Simulation summary

Formula & Case & Method & Remark & NQCC C_Q for Ga-71 [MHz] \\
\hline
amorphous InGaZnO4 generated with a cooling rate of 3 K/ps & Ga atom (bonded to 4 O; 3.67 Å from the defect) at interstitial H (charge +1; as a hydroxyl; nearest metals In at 2.5 Å, In at 2.7 Å, In at 2.7 Å, Zn at 2.7 Å and Ga at 2.7 Å) & LAK on r²SCAN geometries & such values missed their lab check; a learned potential made the glass & 26.9 \\